formula	space group	method	states at Fermi level with spin-orbit coupling [per eV per atom]
Ir4La2Ge3Si	#115	r²SCAN	0.51
AuPd2Mn3	#123	r²SCAN	0.25
AuMg23Y6	#225	r²SCAN	0.71
Ga2PtZr	#63	r²SCAN	0.32
SnAgBa4	#15	r²SCAN	0.76
ThB12	#225	r²SCAN	0.12
ZnAuY	#194	r²SCAN	0.60
LaRhPtSb2	P4/nmm	r²SCAN	0.42